First-principles data

- boron monoselenide [R3m, no. 160], two-dimensional structure, 4-layer stack: HSE06+D3 calculated smallest direct gap 3.839 eV
- Zn5Se3Te2 (11-20) surface [R3m, no. 160], 6.2 Å thick film: HSE06 calculated smallest direct gap 2.717 eV
- mercury sulfide [Pmn21, no. 31]: HSEsol calculated smallest direct gap 1.418 eV, median energy of the optical transitions 4.605 eV [lab value: HgS (α (cinnabar, hexagonal), P3121): band gap = 2.0 eV]
- AgTlO2 (11-20) surface [R-3m, no. 166], 12.0 Å thick film: HSE06 calculated smallest direct gap 0.720 eV